DFT results

formula  space group  case  theory  remark  result
VTaGe  I4/mmm  -  PET-OMat-S (machine-learned potential)  -  ΔHf -0.1 eV per atom
ZnBeSe2  Cm  uniaxially strained by -0.8% along [010]  r2SCAN meta-GGA  -  volume 20 Å^3/atom
PdCoIr2Si2  P3m1  -  HSE06 hybrid DFT  -  electronic density of states near the Fermi level (within about 0.4 eV) 0.281 states/eV per atom; spin polarization near the Fermi level -3.47 %; maximum spin magnetic moment on a single atom 2.242 μ_B
ordered La3Ga0.75Al0.25  P4/mmm  -  r2SCAN+SOC  -  electronic density of states near the Fermi level (within about 0.4 eV) 1.111 states/eV per atom
Mo2W2SeTe7  P3m1  uniaxially strained by +1% along [1-100]  HSE06 hybrid DFT  -  electron effective mass m* 0.63 m0
C17H22O5S  P1  pressure: 6 GPa  MGGAC  doubtful  electron effective mass m* 7.33 m0
Mn4FeRu3Ni4In4  P-43m  -  AM05  doubtful: it includes the strain energy of another functional's geometry  ΔHf 0.1 eV per atom
Zn2BeSe2Te  P3m1  +2.25% (10-10) biaxial strain  DFT (PBEsol)  -  electron effective mass m* 0.11 m0
GeI3  R-3  pressure: 4 GPa  MN12-L  -  theoretical minimum direct band gap 2.077 eV
cobalt mononitride (CoN)  Fm-3m  -  rSCAN  -  electronic density of states near the Fermi level (within about 0.2 eV) 0.880 states/eV per atom; mean carrier speed at the Fermi energy 2.390 10⁵ m/s; maximum spin magnetic moment on a single atom 0.000 μ_B
AlZnTi  P63/mmc  +2% axial strain along [1-100] at fixed cross-section  r2SCAN meta-GGA  -  mean nearest-neighbour distance 2.604 Å; min. Zn–1NN distance 2.473 Å; maximum first-shell bond length around zinc 2.492 Å
Hf2NbVO8F2  Cm  at 4 GPa  r2SCAN meta-GGA  -  volume 13 Å^3/atom
W6Ti7O30  P3  -  DFT (PBEsol)  without LO-TO splitting  ω_max(Γ) 991 cm⁻¹
PdCuAuIn  Pmmm  at 4.5 GPa  r2SCAN meta-GGA  -  volume 16 Å^3/atom
Ca6SO2F6  P-31m  -  SevenNet-l3i5+D3(BJ) (machine-learned potential)  -  bulk modulus B 74 GPa
SrHfP2O8  P-3  -  HSE06 hybrid DFT  -  onset of the high-absorption region (α ≥ 10/μm) 6.942 eV; reflectance R at λ = 589 nm 6.911 %; n at 589 nm 1.713; Im(ñ) at 589 nm 0.000; n at 193 nm 2.025; Im(ñ) at 193 nm 0.069